Computed values

Sr₄BiSb (Cmcm) / PBE+D3(BJ) / E − E(I4mm ordering): 0.695 meV per atom
SrYCoO₄ (Cmcm), Amm2-type order, 78% pairs of dissimilar atoms / PW91 (remark: doubtful: it includes the strain energy of another functional's geometry) / E − E(I4mm ordering): 39.65 meV per atom
Pb₂ZrSnO₆ (P4mm), P4mm-type order, 67% pairs of dissimilar atoms / r2SCAN / E − E(I4mm ordering): 7.932 meV per atom
SrPbTi₂O₆ (P4mm), P4mm-type order, 67% pairs of dissimilar atoms / PBEsol / E − E(I4mm ordering): 0.757 meV per atom
SrLaCuO₄ (Cmmm) / WC (remark: doubtful: it includes the strain energy of another functional's geometry) / E − E(I4mm ordering): -0.448 meV per atom
YScInN3 (Cmcm) / PBE / E − E(I4mm ordering): 7.855 meV per atom / direction-averaged hole mass m_h (harmonic mean): 0.451 m0
ordered Ba₀.₅Sr₀.₅TiO₃ (P4/mmm), P4/mmm-type order, 33% pairs of dissimilar atoms / PET-OMat-S (machine-learned potential) (remark: doubtful: the cells may differ in a second way, such as a distortion that only some of them made, so their differences needn't come from the stated change) / E − E(I4mm ordering): -1.311 meV per atom
KLi2AuO2 (Imm2) / MACE-MPA-0 (machine-learned potential) / E − E(I4mm ordering): 255.2 meV per atom
Pb2HfSnO6 (P4mm), P4mm order with 33% unlike pairs / MACE-MPA-0 (machine-learned potential) / E − E(I4mm ordering): 3.912 meV per atom